Ba3SrCu4O8 (space group Cm), (010) in-plane biaxial strain of +2%
functional: PBEsol
remark: doubtful
elastic strain energy: 6.000 meV atom⁻¹

NbMoCr3C2 (space group Cm), +1% strain applied along the [001] axis
functional: PBEsol
elastic strain energy: 0.591 meV atom⁻¹
uniaxial stress (tension positive): 1.882 GPa

TiSiGe (space group Fdd2), +2% strain applied along the [100] axis
functional: r2SCAN
remark: doubtful
elastic strain energy: 4.043 meV atom⁻¹

orthorhombic tridymite (SiO2) (space group C2221), +3.6% shear strain between [001] and [100]
functional: BKS (force field)
elastic strain energy: 1.675 meV atom⁻¹
τ_shear: 1.005 GPa